Computed values

RPBE on rescaled rev-vdW-DF2 geometries gives subsurface interstitial N under the Si-terminated C49-TiSi2(021) surface (axes a < c < b, 1.2 N atoms/nm², most stable site 2.37 to 4.73 Å deep) (remark: the same calculation in rev-vdW-DF2 missed its lab check on pure metals; the real surface would probably be partly covered by its own adatoms) a solution energy of nitrogen with respect to gaseous NH3 less 3/2 H2 (exothermic negative) of 2.15 eV and an E_rel with respect to N_ads of 2.16 eV.

DFT (r2SCAN) gives α-Ga2O3 (R-3c) with Ta on 6.25% of the Ga sites (2.6×10²¹ cm⁻³) (periodic array of neutral dopants, at the undoped r2SCAN lattice, no spin-orbit coupling) (remark: not checked against measurements; dopant states pin the Fermi level, so the carrier count is an estimate) an electron Fermi energy (E_F − E_c) from the unperturbed host band structure at the same carrier concentration of 0.994 eV and a density of states at E_F with the host bands unperturbed and E_F shifted to give the same electron concentration of 1.5e+21 per eV per cm³.